Calculated properties

- Sn at a Σ = 19 (116)[1-10] symmetric tilt GB in body-centred cubic Mo, solute coverage of one atom per 0.61 nm²: DFT (r2SCAN) (remark: only its sign was checked against measurements) Rice-Wang change in work of separation per solute atom, solute at its most stable site on either fracture surface (negative if embrittling) -1.71 eV, change in the Griffith work of interfacial separation due to the solute (most stable site on either fracture surface) -0.45 J/m²